DFT results

- Ni_i in amorphous La$_2$Hf$_2$O$_7$, charge +3, Fermi level at mid-gap, mean over cells' lowest sites: DD-PBE0 on r²SCAN geometries (remark: not checked against measurements; a learned potential made the glass) solution energy referenced to the isolated Ni atom -1.58 eV
- RhSi in Pnma, K on Si's site, rich limits set by the pure elements or spontaneous vacancies, ignoring other compounds: PBEsol on r²SCAN geometries (remark: not checked against measurements) heat of solution of bulk potassium at the Rh-rich limit 4.04 eV, heat of solution of bulk potassium at the Si-rich limit 5.81 eV
- AlCTi$_2$ in P6$_3$/mmc, No. 194, $\mathrm{Ge_{Ti}}$ defect: DFT-r2SCAN (remark: not checked against measurements) defect formation energy of dissolved Ge, chemical potentials fixed by bulk Ge and bulk Ti 3.96 eV
- RuTi in Pm-3m, No. 221, F trapped at a vacancy of Ru, F next to 1 Ru and 4 Ti, including the vacancy's formation, F taken from F2 gas, removed Ru referred to the pure element: r²SCAN+rVV10 on rescaled r²SCAN geometries (remark: not checked against measurements) solution energy without ZPE correction -0.06 eV, solution energy including r2SCAN zero-point energy -0.04 eV
- an extra Mo atom in amorphous Hf2Si2O5N2, charge +1, Fermi level at mid-gap, mean over cells' lowest sites: HSE06 on r²SCAN geometries (remark: not checked against measurements; a learned potential made the glass) solution energy referenced to the isolated Mo atom -2.68 eV
- Ir_i in amorphous Si$_4$O$_5$N$_2$, charge -1, Fermi level at mid-gap, mean over cells' lowest sites: r²SCAN+rVV10 on r²SCAN geometries (remark: not checked against measurements; a learned potential made the glass) incorporation energy with respect to bulk Ir 2.91 eV, solution energy referenced to the isolated Ir atom -4.66 eV
- IrO2 in P42/mnm, La on Ir's site: PBEsol on r²SCAN geometries (remark: not checked against measurements) defect formation energy of dissolved La, chemical potentials fixed by bulk La and bulk Ir -3.68 eV
- NV$_2$ in P-31m, No. 162, $\mathrm{Si_{i}}$ defect: optB86b-vdW on r²SCAN geometries (remark: not checked against measurements) heat of solution of Si from bulk silicon 3.96 eV